First-principles data

## BaNiF<sub>6</sub> [R-3m], +1% uniaxial strain along [1-100]
HSE06 results
computed band gap: 3.9 eV

## LaNiCuSi [P-6m2], on the lattice of SrNiCuSi
HSE06 results
computed band gap: 0.0 eV

## HfAl<sub>5</sub> [Cmmm], +2% uniaxial strain along [001]
TPSS results
computed band gap: 0.0 eV

## ordered In<sub>0.25</sub>Al<sub>0.75</sub>P<sub>0.75</sub>Sb<sub>0.25</sub> [Pmm2], +1.5% biaxial strain in the (001) plane
r2SCAN-L results
computed band gap: 1.2 eV

## NaCuC<sub>2</sub> [P4/mmm]
r²SCAN results
computed band gap: 1.1 eV

## Li<sub>3</sub>BrICl [Cc]
r2SCANh results
computed band gap: 5.7 eV

## Cs<sub>2</sub>PdH<sub>4</sub> [P4<sub>2</sub>/mnm]
optB88-vdW results
computed band gap: 3.0 eV

## WZnAl2 [I-4m2], +1% biaxial strain in the (001) plane
r²SCAN results
computed band gap: 0.0 eV

## RbKPdBr<sub>4</sub> [Pmmm], at 3 GPa
TASK results
computed band gap: 1.6 eV

## Ti<sub>4</sub>MoAl<sub>3</sub> [P4/mmm]
BEEF-vdW results
computed band gap: 0.0 eV

## normal spinel MgAl<sub>2</sub>O<sub>4</sub>
HSE06 results
computed band gap: 7.2 eV

## Ca<sub>2</sub>Ag<sub>2</sub>SeTeF<sub>2</sub> [P4mm]
optB88-vdW results
computed band gap: 0.9 eV

## Al<sub>6</sub>PAs<sub>2</sub>Sb<sub>3</sub> [P3m1]
HSE06 results
computed band gap: 1.0 eV

## Ba4S3Te [Pmmm]
HSE06 results
computed band gap: 2.6 eV

## CaBi2O6 [P-31m]
mBJ results
computed band gap: 2.4 eV

## Hf<sub>2</sub>SnSb<sub>3</sub> [P-4m2], +2.25% biaxial strain in the (100) plane
HISS results
computed band gap: 0.0 eV